Calculations on Y2SbS [R-3m, rhombohedral] with r2SCAN+rVV10 yield a mean interband ε2 from 800 to 2500 nm of 10.